Simulation summary

Measurements on TiFe (Pm-3m) find a density of 6.5 g/cm³ (298 K, as-cast). r2SCAN gives CsCl-type TiFe a ρ$_{calc}$ of 6.79 g/cm^3, an energy of cohesion of 4.90 eV atom⁻¹ and a DOS at E$_{F}$ of 0.187 per eV per atom.

r2SCAN+rVV10 predicts that Cs3SbO in P-4m2 has a ρ$_{calc}$ of 4.56 g/cm^3, a formation energy with respect to competing phases of 84 meV atom⁻¹ and an energy of cohesion of 2.62 eV atom⁻¹.

r2SCAN gives Al1 Be1 N4 P1 Zn1 in #14 a ρ$_{calc}$ of 4.12 g/cm^3, a formation energy with respect to competing phases of 39 meV atom⁻¹ and an energy of cohesion of 4.96 eV atom⁻¹.

r2SCAN predicts that Au38 Cs1 Y18 in #123 has a ρ$_{calc}$ of 12.39 g/cm^3, a formation energy with respect to competing phases of 31 meV atom⁻¹, an energy of cohesion of 4.45 eV atom⁻¹ and a DOS at E$_{F}$ of 0.40 per eV per atom.

r2SCAN+rVV10 predicts that KRh14Te2 in P4/mmm has a ρ$_{calc}$ of 10.17 g/cm^3, a formation energy with respect to competing phases of 57 meV atom⁻¹, an energy of cohesion of 5.26 eV atom⁻¹ and a DOS at E$_{F}$ of 1.02 per eV per atom.

r2SCAN predicts that GdMg3N3 in P63/mmc has a ρ$_{calc}$ of 4.83 g/cm^3, a formation energy with respect to competing phases of 51 meV atom⁻¹ and an energy of cohesion of 4.48 eV atom⁻¹.

As measured, ZnGa2Se4 (I-4) has a density of 5.21 g/cm³ (defect chalcopyrite, structure type marked uncertain). r2SCAN+rVV10 gives defect chalcopyrite ZnGa2Se4 in I-4 a ρ$_{calc}$ of 5.21 g/cm^3, a formation energy with respect to competing phases of -28 meV atom⁻¹ and an energy of cohesion of 3.41 eV atom⁻¹.

r2SCAN+D4 gives Bi4 Se1 in #166 a ρ$_{calc}$ of 8.93 g/cm^3, a formation energy with respect to competing phases of 15 meV atom⁻¹ and a DOS at E$_{F}$ of 0.10 per eV per atom.

r2SCAN gives Ni8GaAl in Amm2 a ρ$_{calc}$ of 8.62 g/cm^3, a formation energy with respect to competing phases of 11 meV atom⁻¹, an energy of cohesion of 4.64 eV atom⁻¹ and a DOS at E$_{F}$ of 0.63 per eV per atom.

r2SCAN predicts that O4 Th1 Ti1 in #88 has a ρ$_{calc}$ of 7.27 g/cm^3, a formation energy with respect to competing phases of 17 meV atom⁻¹ and an energy of cohesion of 7.41 eV atom⁻¹.

r2SCAN predicts that B2 C1 U1 in #166 has a ρ$_{calc}$ of 10.00 g/cm^3, a formation energy with respect to competing phases of 4 meV atom⁻¹, an energy of cohesion of 6.86 eV atom⁻¹ and a DOS at E$_{F}$ of 0.27 per eV per atom.

r2SCAN+U+rVV10 gives Cu1 O3 Si1 in #2 a ρ$_{calc}$ of 4.22 g/cm^3 and a formation energy with respect to competing phases of 39 meV atom⁻¹.

r2SCAN+D4 predicts that Ag14 Br18 H1 Li3 in #157 (no spin) has a ρ$_{calc}$ of 5.01 g/cm^3.

r2SCAN gives lacunar spinel GaNb$_{4}$Se$_{8}$ a ρ$_{calc}$ of 6.17 g/cm^3, a formation energy with respect to competing phases of 10 meV atom⁻¹ and an energy of cohesion of 4.72 eV atom⁻¹.

r2SCAN+rVV10 predicts that CsCuTiSeS2 in C2221 has a ρ$_{calc}$ of 4.03 g/cm^3, a formation energy with respect to competing phases of 19 meV atom⁻¹ and an energy of cohesion of 4.38 eV atom⁻¹.

Experimentally, Ge1 S2 (orthorhombic, Fdd2) has a density of 2.94 g/cm³ (287 K). Experimentally, Ge1 S2 (phase not stated) has a cohesive energy of 3.63 eV per atom (heats of formation). r2SCAN+rVV10 gives Ge1 S2 in #166 a ρ$_{calc}$ of 3.10 g/cm^3, a formation energy with respect to competing phases of 167 meV atom⁻¹ and an energy of cohesion of 3.64 eV atom⁻¹.